Within r2SCAN, AuAlTe2 in #156 is found to have a computed energy gap of 0.00 eV.
Within LDA, YInGa2O6 in #164 ((0001) plane strained biaxially by +3%, remaining dimensions unchanged) is found to have a computed energy gap of 1.48 eV.
Within HSE06@PBE, Ga2SbBr in #8 is found to have a computed energy gap of 1.02 eV.
GeO (germanium monoxide) in #31 was studied in PBE, where its computed energy gap equals 1.16 eV.
TaWMo2Se8 in #156 was studied in optB88-vdW, where its computed energy gap equals 0.00 eV.
NaI in Fm-3m was studied in PBE0, where its computed energy gap equals 5.65 eV. Measurements on it find a band gap of 5.96 eV (from Wannier series limit, n=1 and 2 lines, optical exciton series).
A sheet of Ge2CO2 (-3% biaxial strain in its plane) was studied in PBE0@PBE, where its computed energy gap equals 3.94 eV.
Co3Sn3Si in Cm (-1% biaxial strain in the (001) plane) was studied in r2SCAN, where its computed energy gap equals 0.00 eV.